First-principles data

## orthorhombic rubidium rhodium cobalt sulfide (Rb2RhCo2S4) (Fmmm)
hybrid DFT (HSE06) results
lattice parameter a: 5.812 Å
unit-cell parameter b: 10.12 Å
cell length c: 14.33 Å

## tetragonal intermetallic U2Ni2In (P4/mbm)
DFT (r2SCAN) results
remark: doubtful: the average over energy may be far from the value at the Fermi level itself, and can even change the other way
electron spin polarization in an energy window around E_F: 46.30 %

## Al2 O7 Si2, (010)-oriented film, about 12 Å thick (on the ordered crystal's own axes)
DFT (LDA) results
valence band maximum below the vacuum level: 7.9 eV

## Hf4GaSnN2 (P-6m2), Ta substituting for Hf (site 2 of 2), 1 in 16
hybrid DFT (HSE06) results
ΔE_sub: 1.1 eV